DFT results

1. rhombohedral Ba$_2$N (#166), (11$\bar{2}$0) slab, 3.9 Å thick film: r2SCAN (remark: doubtful) density of states within about 0.2 eV of the Fermi energy 0.470 states/eV per atom